{"formula": "Cu2ZnSnS4", "sg": "P-42m", "xc": "r²SCAN", "mean Bader charge (Cu) [e]": 0.53, "mean Bader charge (Zn) [e]": 0.94, "mean Bader charge (Sn) [e]": 1.53, "mean Bader charge (S) [e]": -0.89}
{"formula": "AcPa2O6", "sg": "P-3m1, #164", "xc": "r²SCAN", "magnetisation [T]": 0.089, "spin polarisation at Fermi level [%]": 100}